Simulation summary

| crystal | space group | case | method | remark | result | experimental value |
|---|---|---|---|---|---|---|
| trigonal Fe3Co3Ni4 | P3m1 | - | PBEsol | - | density of states within about 0.2 eV of the Fermi level 1.162 states/eV per atom; spin polarisation near the Fermi level -46.56 %; largest spin moment on one atom 2.322 μB | - |
| hexagonal CaCdOS | P63mc | - | PBEsol+D3(BJ) | - | mean electron mass 0.26 electron masses | - |
| orthorhombic MnGaSi | Pnma | - | HSE06 | - | energy of formation 0.3 eV per atom | - |
| tetragonal WPd2Pt | I4/mmm | - | r2SCAN | - | volume 15 Å³ per atom | - |
| monoclinic SnAu2SbBi2 | Cm | - | HSE06 | doubtful: it relaxed to a cell whose proportions differ from the given one's by over 8% | energy of formation 0.0 eV per atom | - |
| orthorhombic TiVCr2N4 | Pmm2 | - | HSE06 | doubtful | largest spin moment on one atom 2.652 μB | - |
| tetragonal Mg2CdHgTe4 | I-4 | - | PBEsol | - | hole mass (harmonic mean over directions) 0.243 m_e | - |
| tetragonal Mn7Sn | I4/mmm | - | PBEsol | not the ground state; doubtful | net moment 0.8 μB per atom | - |
| AuCu3Sn4 | P-3m1 | +0.5% uniaxial strain along [11-20] | r2SCAN | - | lattice constant a 4.192 Å; lattice constant c 10.30 Å; density 9.100 g/cm³; mean distance to the nearest neighbour 2.619 Å; shortest distance from Sn to its first shell of neighbours 2.702 Å; longest distance from Sn to its first shell of neighbours 2.838 Å | - |
| orthorhombic Mn2Al3Ga3 | C222 | (001)-plane biaxial strain: -2.4% | HSE06 | - | net moment 0.9 μB per atom | - |
| monoclinic C2H7ClN4O5 | P21/c | - | PET-OMat-S+D3(BJ) (machine-learned potential) | - | lowest optical phonon at the zone centre (negative if imaginary) 52.77 cm⁻¹ | - |
| tetragonal Nb2Fe3 | I4/mmm | - | PET-OMat-S (machine-learned potential) | - | bulk modulus 170 GPa | - |
| B2 IrAl | - | uniaxial strain ∥ [001]: +0.75% | PBEsol | - | energy relative to the unstrained cell 0.670 meV/atom; uniaxial stress, positive in tension 1.604 GPa | - |
| orthorhombic MgTiAg4 | Cmmm | uniaxial strain ∥ [100]: -1.5% | MACE-MPA-0 (machine-learned potential) | - | volume 18 Å³ per atom | - |
| monoclinic Ge2Sn2S3Te | Cm | - | HSE03 | - | computed band gap 0.3 eV | - |
| tetragonal Sr2PtAuIn12 | I4/mmm | - | mBEEF | - | density of states within about 0.4 eV of the Fermi level 0.304 states/eV per atom | - |
| rhombohedral Ag4CuCl5 | R3m | - | PBEsol | - | volume 23 Å³ per atom | - |
| triclinic K2CaTiSe4 | P-1 | ordered P-1 structure | PET-OMat-S (machine-learned potential) | - | transverse speed of sound in a polycrystal 2.381 km/s; elastic Debye temperature 260.9 K | - |
| tetragonal LiMnAu4Zn2 | P4/mmm | - | r2SCAN | not the ground state | energy of formation -0.4 eV per atom | - |
| tetragonal zirconium monosulfide | P4/nmm | (110)-plane biaxial strain: +1.5% | r2SCAN | - | density of states within about 0.2 eV of the Fermi level 0.667 states/eV per atom; mean Fermi velocity 4.592 10⁵ m/s; energy relative to the unstrained cell 6.710 meV/atom; mean in-plane stress, positive in tension 3.814 GPa | - |
| NbCu2Al | Fm-3m | - | HSE06 | - | computed band gap 0.0 eV | - |
| tetragonal SrPtSn2Ge | I4mm | - | PBEsol | - | lowest optical phonon at the zone centre (negative if imaginary) 70.68 cm⁻¹ | - |
| cubic HfZr3Co4Pt4In4 | P-43m | tetrahedral spin order | HSE06 | - | computed band gap 0.0 eV | - |
| trigonal indium selenide bromide | P3m1 | - | rev-vdW-DF2 | - | volume 28 Å³ per atom | - |
| tetragonal SrCu2O2 | I41/amd | (001) biaxial strain, ε∥ = +2%, ε⊥ = 0 | PBEsol | - | hole mass (harmonic mean over directions) 0.750 m_e; energy relative to the unstrained cell 4.576 meV/atom; mean in-plane stress, positive in tension 2.725 GPa | - |
| rhombohedral La2LuNi9 | R-3m | - | PBEsol | - | density of states within about 0.4 eV of the Fermi level 0.968 states/eV per atom | - |
| BaCaCdSb2 | Cmc21 | +3% uniaxial strain along [100] | PET-OMAD-S (machine-learned potential) | - | energy relative to the unstrained cell 5.012 meV/atom; uniaxial stress, positive in tension 1.674 GPa | - |
| rhombohedral SrGe2P2 | R-3m | - | r2SCAN+rVV10 | - | density of states within about 0.2 eV of the Fermi level 0.038 states/eV per atom | - |
| monoclinic PbSbSe2I | C2/m | at a pressure of 1.5 GPa | GLLB-SC | - | computed band gap 1.6 eV | - |
| silicon-II | - | - | r2SCAN+rVV10 | - | density 3.071 g/cm³; mean distance to the nearest neighbour 2.478 Å; lattice constant a 4.774 Å; lattice constant c 2.665 Å; shortest distance from Si to another atom 2.478 Å | Si (diamond cubic, Fd-3m): density 2329 kg/m³ (298 K) |
| hexagonal Co2Au2InSb | P-6m2 | - | PBEsol+DMFT | - | largest lasting moment of a d shell in the paramagnet 0.467 μB; largest instantaneous moment of a d shell 1.414 μB; mass enhancement of the quasiparticles 1.675 | - |
| tetragonal La2Y2Ge2O | I4/mmm | - | HSE06 | - | energy of formation -1.5 eV per atom | - |